Simulation summary

The (100) surface of ZrIn3 in I4/mmm (8.4 Å film) was studied in DFT-r2SCAN, where its density of states within about 0.2 eV of the Fermi level equals 0.717 states/eV per atom. The (101) surface of Y2ScRh3 in P4/mmm (9.4 Å film) was studied in PBEsol+DMFT, where its computed band gap equals 0.00 eV. tetragonal ordered Ta2.5Nb0.5Si2 in P4/m, no. 83 was studied in DFT-r2SCAN, where its transverse speed of sound in a polycrystal equals 3.252 km/s and its elastic Debye temperature equals 429.9 K. Within DFT-HSE06, a (001) slab of cubic Ru12W in Im-3, no. 204 (t_film = 3.6 Å) (remark: doubtful: it includes the strain energy of another functional's geometry) is found to have a surface energy of 2.85 J/m2. A neutral Ag antisite on the Sn site (site 2 of 3) in tetragonal Sn4Au3AgLa2 in P-4m2, no. 115 (vs. pure elements, 30 atoms/cell) was studied in DFT-HSE06 (remark: doubtful: it includes the strain energy of another functional's geometry), where its defect formation energy equals 0.17 eV. Within DFT-HSE06, a substitutional Sc impurity at the Pt site in L12 Cu3Pt (1 out of 8) is found to have a substitution energy of 0.11 eV. A substitutional C impurity at the B site in tetragonal Co2HfB2 in I4/mmm, no. 139 (1 out of 10) was studied in GAM, where its density of states within about 0.4 eV of the Fermi level equals 0.490 states/eV per atom. VAsTe in Immm was studied in DFT-r2SCAN, where its volume equals 19.9 Å³/atom.